Computed values

KAuSe (space group Cmcm), (010) surface, 4.1 Å film by PBEsol → VBM depth below vacuum 3.9 eV
Ga2AlAs3 (space group P31m), (10-10) surface, 12.0 Å film by PBEsol → VBM depth below vacuum 5.2 eV
NaPSe3 (space group C2/m), (110) surface, 12.0 Å film by PBEsol+D3(BJ) → VBM depth below vacuum 5.5 eV
Au2 Ba1 Ge1 Te4(010) (space group I222), 11.9-Å-thick slab by optPBE-vdW → VBM depth below vacuum 5.5 eV
InSbSe (space group Pm), sheet, 2 layers by PBEsol+D3 (remark: doubtful) → VBM depth below vacuum 4.7 eV
Co1 P1 Se1(001) (space group P2$_{1}$3), 11.0-Å-thick slab by r²SCAN+rVV10 → VBM depth below vacuum 5.2 eV
Ba2 F6 Ni1(10-10) (space group P-3m1), 9.9-Å-thick slab by r²SCAN+rVV10 → VBM depth below vacuum 4.2 eV
Ag1 S2 (space group Fmmm), nanosheet, 2L by HSE06+D3(BJ) → VBM depth below vacuum 5.7 eV
Bi2Si2O7 (space group C2/m), (110) surface, 11.1 Å film by r²SCAN → VBM depth below vacuum 6.5 eV
Se3 Y2(010) (space group C2/c), 18.0-Å-thick slab by mBEEF → VBM depth below vacuum 5.8 eV
La2 O6 V1 Zn1(11-20) (space group R-3), 8.4-Å-thick slab by r²SCAN+D3(BJ) → VBM depth below vacuum 4.2 eV
Ta2AlO6 (space group P42/mnm), (100) surface, 9.3 Å film by PBEsol → VBM depth below vacuum 4.8 eV
Ba1 Cu1 F1 S1, (100) thin film, ~8 Å thick, outermost F replaced by Br by optB86b-vdW → VBM depth below vacuum 4.9 eV
Rb4 S1 Se1(101) (space group P4/mmm), 4.5-Å-thick slab by r²SCAN → VBM depth below vacuum 3.0 eV
Be1 Se2 Zn1, (010) thin film, film thickness ~8 Å, {110}-oriented with respect to the parent cubic axes, Te in place of the outermost Se by r²SCAN → VBM depth below vacuum 4.8 eV
F1 H1 K2(10-10) (space group R-3m), 6.7-Å-thick slab by WC → VBM depth below vacuum 2.8 eV